ordered InTe$_{0.125}$S$_{0.125}$Se$_{0.75}$ [Cm, No. 8], -0.8% biaxial strain in the (100) plane / PBE+D3(BJ) / calculated band gap 0.44 eV
zirconium oxide (ZrO$_{2}$) [P4$_{2}$/nmc, no. 137], +2.25% shear strain between [110] and [001] / rigid-ion Morse (force field) (remark: doubtful) / energy relative to the unstrained cell 1.934 meV/atom / shear stress 2.502 GPa